Computed values

With ωB97M-V/C-PCM//B3LYP-D4, we obtain for the aqueous Ge(OH)3-F + H3PO4 reaction (Ge-F cleavage) (3 further explicit waters, etchant at 1 mol/L, associative path) (remark: this method missed its lab check) a Gibbs energy barrier at 25 °C (largest rise from the reactants or any minimum reached first) of 42.4 kJ/mol and a log10 of the Eyring rate per bond in s⁻¹ (25 °C, 1 mol/L of etchant) of 5.4. Calculations on the aqueous cleavage of the Si-B bond of SiH2(OH)-BH3⁻ (a cluster model of boron-doped silicon) by F⁻ (3 further explicit waters, etchant at 1 mol/L, direct path with no adduct) with r2SCAN-D4/SMD//B3LYP-D4 (remark: this method missed its lab check; continuum solvation is poor at so high a charge) yield a Gibbs energy barrier at 25 °C (largest rise from the reactants or any minimum reached first) of 132.0 kJ/mol and a log10 of the Eyring rate per bond in s⁻¹ (25 °C, 1 mol/L of etchant) of -10.3. Calculations on the aqueous cleavage of the Si-H bond of Si(GeH3)(SiH3)2-H (a cluster model of SiGe) by F⁻ (3 further explicit waters, etchant at 1 mol/L, associative path) with PBE0-D3(BJ)/SMD//B3LYP-D4 (remark: this method missed its lab check) yield a Gibbs energy barrier at 25 °C (largest rise from the reactants or any minimum reached first) of 124.8 kJ/mol and a log10 of the Eyring rate per bond in s⁻¹ (25 °C, 1 mol/L of etchant) of -9.1. Calculations on the combined attack of HF and H3O⁺ on a Si(OSiH3)3-OH cluster representing SiO2 with Si–O bond rupture in aqueous medium (3 further explicit waters, etchant at 1 mol/L, its parts already together, associative path) with ωB97M-V/SMD//B3LYP-D4 (remark: this method missed its lab check) yield a Gibbs energy barrier at 25 °C (largest rise from the reactants or any minimum reached first) of 71.9 kJ/mol and a log10 of the Eyring rate per bond in s⁻¹ (25 °C, 1 mol/L of preassociated etchant) of 0.2.